Computed values

[PBE+D3(BJ)] WMoS₂Te₂ [No. 6]: DOS within ~0.4 eV of E_F = 0.306 states/eV per atom
[PET-OMat-S+D3(BJ) (machine-learned potential)] Bi₂SbAsSe₃Te₃ [No. 6]: formation enthalpy = -0.23 eV per atom
[DFT (PBE)] HfTi2SiO8 [C222]: mean atomic volume = 11.6 Å3/atom
[DFT (PBE)] GeSi2C2Sn [Cm]: unit-cell edge length a = 11.49 Å, b-axis length = 3.483 Å, c = 5.095 Å, mass density = 4.859 g/cc, nearest-neighbor distance averaged over all atoms = 2.032 Å, angle β between the conventional lattice vectors a and c = 114.5 deg
[MACE-MPA-0 (machine-learned potential)] NbMoS₄ [No. 8] (remark: doubtful: it includes the strain energy of another functional's geometry): formation enthalpy = -0.92 eV per atom
[DFT (PBE)] TiVO₄ (100) surface [No. 119], film 7.5 angstroms in thickness: E_surf = 0.41 J/m2
[PW91] ZnGeCSe [No. 24], neutral antisite Se on the C sublattice (SeC), 32-site supercell: calculated HOMO-LUMO gap = 0.000 eV
[DFT (PBE)] NiAs-type CrTe [P63/mmc], (11-20) surface, 8.1 Å film: DOS within ~0.4 eV of E_F = 0.634 states/eV per atom, spin polarisation of the electronic states near the Fermi level = 39.62 %, highest spin magnetic moment among all atomic sites = 3.598 μB
[DFT (PBE)] K₄ZnAsP [No. 160]: B_0 = 16 GPa
[DFT (PBEsol)] CaCd₃, (111)-cut slab, approx. thickness 13 Å, Y instead of the outermost Ca: work function Φ = 3.53 eV
[PW91] Ge-IV: DOS within ~0.2 eV of E_F = 0.182 states/eV per atom
[DFT (PBEsol)] CoCuAl [F-43m], Pd substituting for Cu, 1 in 8: unit-cell edge length a = 5.502 Å, average distance from the dopant site to its 8 nearest neighbors = 2.468 Å, change in average atomic volume = 2.348 %
[DFT (r2SCAN)] Y₂C electride: DOS within ~0.2 eV of E_F = 0.773 states/eV per atom, average band velocity magnitude at E_F = 2.294 10⁵ m/s
[DFT (r2SCAN)] ordered Cs₀.₅K₀.₅Br, (112̄0)-cut slab, around 7 Å in thickness: E_vac − E_CBM = 1.08 eV
[revPBE+D3(BJ)] ordered Si₁.₅Ge₀.₅C [No. 4]: DOS within ~0.4 eV of E_F = 0.173 states/eV per atom
[PBE+D3(BJ)] GaS [No. 186], 2D sheet, 1 monolayer: cleavage energy E_cl = 0.29 J/m2